Calculated properties

| formula | method | interface energy [J/m²] |
|---|---|---|
| WB/F-terminated diamond (100) | r2SCAN | -1.44 |